Calculated properties

Calculations on a polar o-phase (Pca21) Hf0.5Zr0.5O2 (010) film with 4 layers of metal ions and vacuum on both sides (polar axis c, Hf and Zr in alternate planes, with 2 H2O taken up on each face per 27 Å² cell) with one-shot HSE06 on r²SCAN+rVV10 orbitals and geometries (remark: the same calculation in r2SCAN+rVV10 missed its lab check) yield a surface energy σ (mean of both faces, relative to the crystal and free H2O at 0 K) of -0.06 J m⁻².